First-principles data

| compound | symmetry | system | functional | result |
|---|---|---|---|---|
| orthorhombic InZnON (110) | Pmc2_1 | InZnON termination above InZnON | r2SCAN meta-GGA | position of filled surface states above the valence band edge 0.22 eV; directionally averaged tensile surface stress -1.0 N/m |
| monoclinic CuCaP2O7 (001) | P2_1/c | a half-occupied layer of O termination above P, O, O, a half-occupied layer of O and Cu | r2SCAN meta-GGA | position of filled surface states above the valence band edge 0.68 eV; directionally averaged tensile surface stress 2.2 N/m |
| ferric vanadate-II (011) | - | 3 O termination above O, from the bulk band edges | HSE06 hybrid DFT | electron affinity (EA) 5.70 eV |
| orthorhombic Ti2YO5 (111) | Pmmn | O termination above O, O and TiO, from the bulk band edges | HSE06 hybrid DFT | valence band maximum below the vacuum level 3.31 eV |
| tetragonal AlGaAg2Te4 (110) | I-4 | Te termination above AgGa, from the bulk band edges | HSE06 hybrid DFT | valence band maximum below the vacuum level 5.50 eV |
| rhombohedral ZnIr3Sc4 (0001) | R-3m | a half-occupied layer of Zn termination above Sc | r2SCAN meta-GGA | work function Φ 3.30 eV |
| Ag2ZrTe3 | P21/m | - | r2SCAN+rVV10 | monolayer thickness excluding van der Waals radii 3.87 angstrom; layer strain upon isolation from the bulk 0.0 %; d_interlayer (bulk) 6.82 angstrom; closest interlayer contact distance 3.87 angstrom |
| B-type scandia (100) | C2/m | a half-occupied layer of O termination above ScO, from the bulk band edges | r2SCAN meta-GGA | electron affinity (EA) 3.03 eV |